formula; space group; system; method; remark; energy of formation for net charge +2 with the electron chemical potential at the VBM [eV]; energy of formation for net charge 0 with the electron chemical potential at the VBM [eV]
Sr(OH)2; Pnma, no. 62; point defect V_O, Wyckoff 4c, x = 0.37, y = 0.25, z = 0.87, in the chemical potential limit that most favors the defect; r2SCAN with HSE06 band edges; further charges may be stable; -4.62; 1.54